| crystal | case | theory | remark | result |
|---|---|---|---|---|
| interstitial hydrogen near the HfO2/Ge(001) heterointerface | 5.3 Å from interface 2 into the Ge, lower (001) Ge face in contact with HfO2, 2×Ge bonds for Q = +1, 1×Ge bonds for Q = -1 | HSE06 | one site in one model; its depth differs with its charge; this method missed its lab check; includes rebonding | mass-weighted displacement ΔQ between the charge states (+1/-1) 18.4 amu^½ Å |
| crystalline InGaZnO4 (R3m) at a substitutional P doping level of 1.4×10²¹/cm³ (In-site fraction 11.1%) | non-SOC calculation, crystal with distinct Ga and Zn layers, ordered array of charge-neutral dopants, local symmetry C_s, undoped lattice constants from r2SCAN | r2SCAN | not checked against measurements; another form is close in energy, and other methods may prefer it | calculated mean energy of the impurity band in the gap (above the valence band edge) 1.12 eV; calculated bottom of the impurity band in the gap (above the valence band edge) 0.83 eV; calculated top of the impurity band in the gap (above the valence band edge) 1.18 eV; filling of the impurity band in the gap 100 %; share on P of the impurity band in the gap 32 %; share on P's neighbors of the impurity band in the gap 51 % |
| InN | point defect Ti_In, q = +1, n_def = 1 × 10²⁰ cm⁻³, no scattering by free carriers | PBEsol (partly with r²SCAN force constants) + T-matrix and Boltzmann transport | the same calculation in r2SCAN missed its lab check on dopants that give free carriers; the defect's scattering is probably a little low; from a small supercell, whose images affect the defect strongly; the host's gap nearly or wholly closes in this functional | mean phonon-defect scattering rate (0.5 THz) 0.011 ns⁻¹; mean phonon-defect scattering rate (1 THz) 0.19 ns⁻¹; mean phonon-defect scattering rate (1.5 THz) 1.1 ns⁻¹; mean phonon-defect scattering rate (2 THz) 4.3 ns⁻¹; mean phonon-defect scattering rate (3 THz) 31 ns⁻¹; mean phonon-defect scattering rate (4 THz) 58 ns⁻¹ |
| a-MgSiO3 | reaction Mg-O + H2 → Mg-H + H-O of one molecule with one Mg-O bond, minimum over the sampled bonds of this type | PBE0-D3(BJ) on r²SCAN+rVV10 geometries | barely checked against measurements; a learned potential made the glass; probably about 0.2 eV too low, to judge by coupled cluster on molecules; the search is unsure in glasses with a metal; includes a lasting rearrangement of the glass; a higher saddle may lie on the way | transition-state energy (relative to the free gas and the empty glass) 1.06 eV |